Formula, Space group, Theory, Calculated band gap in the presence of spin-orbit coupling [eV]
Pd4Ag2Au5, P-1, r²SCAN, 0.00
CaBi, C2/m, r2SCAN+rVV10, 0.00
Mg5InBi4, C2/m, r2SCAN+rVV10, 0.00
MgTi4Pt5, P4/mmm, r²SCAN, 0.00
Ta2V4W5, P-1, r²SCAN, 0.00
Zr6PtP2, P-62m, r²SCAN, 0.00
YRh2Bi2, Pmmn, r²SCAN, 0.00
K6InSn2, R-3m, r²SCAN, 0.00
Np2Pd2In, P4/mbm, r²SCAN, 0.00
Ga4Bi3As, P-43m, r2SCAN+rVV10, 0.00
TaTcRuSi, F-43m, HSE06, 0.00
Sr5Fe4WO15, C2/m, r2SCAN+U, 0.15